First-principles data

ScC₂ (space group #191); DFT (PBEsol); E_f 0.3 eV atom⁻¹
MnPtAs (space group P-62m), spins ferromagnetic; DFT (PBE) (remark: doubtful); E_f -0.2 eV atom⁻¹
Nb₃Ta₂N₅ (space group #166); PET-MAD-S 1.6 (machine-learned potential); E_f -1.1 eV atom⁻¹
Sn₂BiNaO₆ (space group #99); MACE-MPA-0 (machine-learned potential); E_f -1.6 eV atom⁻¹
Al₆PAs₅ (space group #156); MACE-MPA-0 (machine-learned potential); E_f -0.5 eV atom⁻¹
ZnPbK₂As₂ (space group #187); PET-OMat-S (machine-learned potential); E_f -0.2 eV atom⁻¹
Ru₂WN₃ (space group #187); PET-OMat-S (machine-learned potential); E_f 0.3 eV atom⁻¹
BiCdBaF (space group #129); DFT (r2SCAN); E_f -1.9 eV atom⁻¹
SnNiCuAg (space group #31); MS2 (remark: doubtful: it includes the strain energy of another functional's geometry); E_f 0.0 eV atom⁻¹
GeO₂ (space group #87); r²SCAN+D3(BJ) (remark: doubtful: it includes the strain energy of another functional's geometry); E_f -1.8 eV atom⁻¹ [expt.: GeO2 (amorphous): formation enthalpy = -128.3 kcal/mol, or -1.855 eV/atom (298 K, glass)]
Cd₂SrPSb (space group #156); DFT-LDA; E_f -0.5 eV atom⁻¹
Li2HfWO6 (space group R3); DFT (PBE); E_f -2.6 eV atom⁻¹
V₄SiSb₂ (space group #140); DFT (PBE); E_f -0.3 eV atom⁻¹
Zr₂HfN₃ (space group #12); SevenNet-0 (machine-learned potential); E_f -1.7 eV atom⁻¹
Zn2GaAl3O8 (space group Cm); DFT (PBE); E_f -2.2 eV atom⁻¹
HfLaKO₄ (space group #129); MACE-MPA-0 (machine-learned potential); E_f -3.3 eV atom⁻¹
Co₂FeWP₂ (space group #26); DFT (PBE); E_f -0.5 eV atom⁻¹
ScBN₂ (space group #164); DFT-LDA (remark: doubtful: it includes the strain energy of another functional's geometry); E_f -0.7 eV atom⁻¹
Co₃N₄ (space group #227); DFT-LDA; E_f -0.2 eV atom⁻¹
NiCoSi (space group #156); DFT (PBE); E_f -0.5 eV atom⁻¹
SmNiCu4Al7 (space group Imm2); DFT (PBE); E_f -0.4 eV atom⁻¹
Ga₂NP (space group #156); AM05; E_f -0.2 eV atom⁻¹
PbSnSSe (space group R3m); DFT (PBEsol); E_f -0.5 eV atom⁻¹
MoWO₄ (space group #187); r²SCAN+rVV10; E_f -2.1 eV atom⁻¹
Mg₄SSeTe₂ (space group #38); DFT-LDA; E_f -1.0 eV atom⁻¹
In₆TeSe₂S₃ (space group #8); SevenNet-l3i5+D3(BJ) (machine-learned potential); E_f -0.5 eV atom⁻¹
GaYO₃ (space group #155), R32 chemical order, 57% hetero-pairs; DFT (r2SCAN); E_f -2.8 eV atom⁻¹
TaYC₂ (space group #166); DFT (PBEsol); E_f -0.6 eV atom⁻¹
In₄SbAs₃ (space group #215); DFT (PBEsol); E_f -0.1 eV atom⁻¹
moissanite-6H (SiC), initial symmetry P63mc; vdW-DF-C09 (remark: doubtful: it includes the strain energy of another functional's geometry); E_f -0.3 eV atom⁻¹ [expt.: formation enthalpy = -65.2 kJ/mol (6H, 298 K)]
GeBiSbS4 (space group Cm); optB88-vdW; E_f -0.5 eV atom⁻¹
VTaLi₂S₆ (space group #146); DFT (PBE); E_f -0.9 eV atom⁻¹